PET-OMat-S (machine-learned potential) predicts that RhCo4 (space group I4/m) has a volume of 12 Å^3/atom.